{"formula": "protolytic elimination of HCl from Ta(NH2)2Cl3 + NH3 to form Ta(NH2)3Cl2 in the gas phase", "xc": "ωB97M-V//ωB97X-D3(BJ)", "remark": "this method missed its lab check on activation energies; the saddle lies below the separated products", "enthalpy of the singlet transition state relative to the separated reactants at 298 K [kJ mol⁻¹]": 35.9}
{"formula": "the gas-phase abstraction Rh(EtCp)(cod) + CH3 → Rh(cyclo[C(CH2CH2)CHCHCHCH])(cod) + CH4", "case": "cod: 1,5-cyclooctadiene", "xc": "PBE0-D3(BJ)//ωB97X-D3(BJ)", "remark": "the same calculation in ωB97M-V missed its lab check on activation energies", "ΔH‡(298 K) relative to separated reactants on the doublet surface [kJ mol⁻¹]": 39.4}
{"formula": "WOF4(g) + (CH3)2NNH2(g) → WO(CH3N(CH3)NH)F3(g) + HF(g)", "xc": "r²SCAN-D4//ωB97X-D3(BJ)", "remark": "the same calculation in ωB97M-V missed its lab check on activation energies; the saddle lies below the separated products", "enthalpy of the singlet transition state relative to the separated reactants at 298 K [kJ mol⁻¹]": -25.1}
{"formula": "protolytic elimination of H2 from SiH2I2 + CH3CH2OH to form SiHI2OCH2CH3 in the gas phase", "xc": "PBE0-D3(BJ)//ωB97X-D3(BJ)", "remark": "the same calculation in ωB97M-V missed its lab check on activation energies", "enthalpy of the singlet transition state relative to the separated reactants at 298 K [kJ mol⁻¹]": 98.5}
{"formula": "the gas-phase ligand exchange AlH2(CH3) + SiH4 → AlH3 + SiH3CH3", "xc": "PW6B95-D3(BJ)//ωB97X-D3(BJ)", "remark": "not checked against measurements", "enthalpy of the singlet transition state relative to the separated reactants at 298 K [kJ mol⁻¹]": 80.6}
{"formula": "gas-phase reaction of the N,N'-dimethylacetamidinate complex Ir(Me-amd)(CO)2 with HCOOH to form Ir(HCOO)(CO)2 and N,N'-dimethylacetamidine", "case": "HMe-amd: N,N'-dimethylacetamidine, Me-amd: N,N'-dimethylacetamidinate", "xc": "ωB97M-V//ωB97X-D3(BJ)", "remark": "this method missed its lab check on activation energies; the saddle lies below the separated products", "enthalpy of the singlet transition state relative to the separated reactants at 298 K [kJ mol⁻¹]": 15.4}
{"formula": "NbH2F3 + SiH4 → NbH3F2 + SiH3F (gas-phase ligand exchange)", "xc": "PW6B95-D3(BJ)//ωB97X-D3(BJ)", "remark": "not checked against measurements", "enthalpy of the singlet transition state relative to the separated reactants at 298 K [kJ mol⁻¹]": 30.9}
{"formula": "the gas-phase protolysis SiHCl2OH + H2O → SiCl2(OH)2 + H2", "xc": "CCSD(T)//ωB97X-D3(BJ)", "remark": "the same calculation in ωB97M-V missed its lab check on activation energies", "enthalpy of the singlet transition state relative to the separated reactants at 298 K [kJ mol⁻¹]": 139.5}